GGA-PBEsol run on Hf2Zn (I4/mmm), (100) surface, 9.6 Å film finished: N(E) within ~0.2 eV of EF = 0.951 states/eV per atom
GGA-PBEsol run on Au3InGaSn (P21/m), neutral antisite Sn on the Ga sublattice, 24-atom cell, from the pure elements finished: defect formation energy = 0.27 eV
r²SCAN run on LaCu2O4 (I41/a), Cd substituting for Cu, 1 in 8 (remark: doubtful: the cells may differ in a second way, such as a distortion that only some of them made, so their differences needn't come from the stated change) finished: N(E) within ~0.4 eV of EF = 0.112 states/eV per atom, spin polarization near the Fermi level = 50.38 %, maximum site-projected spin moment = 0.585 μ_B
HSE06 run on AlB2P2As (I-4m2) finished: computed Eg^dir = 1.459 eV, harmonic mean of the directional hole effective masses = 0.296 m0
HSE06 run on Ir4Al(100) (I4/m), 9.0 Å film finished: vacuum work function = 4.80 eV
GFN1-xTB (tight binding) run on Ti2WMoSe8 (Imm2), Pb incorporated on the Ti sublattice, 1 in 4 finished: N(E) within ~0.4 eV of EF = 0.665 states/eV per atom
HSE06 run on Pb5S3SeTe (Imm2), neutral native Se interstitial, 30-atom cell, from the pure elements (remark: doubtful: it includes the strain energy of another functional's geometry) finished: defect formation energy = 1.09 eV
HISS run on Ni8N (Fm-3m) finished: maximum site-projected spin moment = 0.873 μ_B
SCAN run on AgZnGaTe3(010) (Cm), 10.8 Å film finished: EA = 3.85 eV
GGA-PBEsol run on Hf2TiMo3N6 (P1), neutral Mo vacancy (site 3 of 3), 36-atom cell finished: N(E) within ~0.4 eV of EF = 0.323 states/eV per atom
r2SCAN+SOC run on Ag8Al (I4/mmm) finished: mean atomic volume = 17.0 Å3/atom
HSE06 run on La5Ag4 (C2/m), (010) surface, 4.0 Å film (remark: doubtful: it includes the strain energy of another functional's geometry) finished: surface formation energy = 0.82 J m⁻²
GGA-PBEsol run on GaAl2B2P4N (Imm2) finished: E_form = -0.33 eV/atom
HSE06 run on Zr6N5 (C2/m), C incorporated on the N sublattice (site 1 of 3), 1 in 15 finished: N(E) within ~0.4 eV of EF = 0.286 states/eV per atom
r²SCAN run on Sc4ZrZn (P4/mmm) finished: N(E) within ~0.4 eV of EF = 1.191 states/eV per atom
HSE06 run on Ti4ZnGeC2 (P-6m2), (11-20) surface, 7.6 Å film finished: vacuum work function = 3.35 eV
GGA-PBEsol run on Cs3AlGa2Bi3H3 (R3) finished: E_form = -0.28 eV/atom
GGA-PBEsol run on Mn3RhN (P-4m2), Al substituting for Rh, 1 in 8 finished: N(E) within ~0.4 eV of EF = 0.790 states/eV per atom, spin polarization near the Fermi level = -2.79 %, net spin magnetisation per cell = 0.609 μ_B, maximum site-projected spin moment = 2.288 μ_B
HSE06 run on Sc3MoN4 (P2/c), neutral Sc vacancy (site 2 of 3), 32-atom cell, from the pure elements (remark: doubtful: it includes the strain energy of another functional's geometry) finished: defect formation energy = 5.50 eV
r²SCAN run on Hf6CN5 (Cmmm) finished: cell length a = 4.541 Å, unit-cell parameter b = 13.66 Å, c-axis length = 4.541 Å, D_calc = 13.59 g cm⁻³, nearest-neighbor distance averaged over all atoms = 2.254 Å, shortest interatomic distance = 2.233 Å
r²SCAN run on FeNi2, film with its surfaces parallel to the (001) planes, about 9 Å thick, with Pt for the outermost Fe finished: N(E) within ~0.2 eV of EF = 0.797 states/eV per atom, spin polarization near the Fermi level = -60.55 %, maximum site-projected spin moment = 3.149 μ_B
HSE06 run on TlCdInBr6, film with its surfaces parallel to the (11-20) planes, about 10 Å thick, with Cl for the outermost Br finished: valence band maximum below the vacuum level = 7.77 eV
r2SCAN+SOC run on Hf7Nb12Mo2W7C21 (R3), far pair finished: N(E) within ~0.4 eV of EF = 0.292 states/eV per atom
GGA-PBEsol run on cubic La2O3 (Ia-3), K substituting for La (site 1 of 2), 1 in 16 finished: substitution energy E_sub = 8.47 eV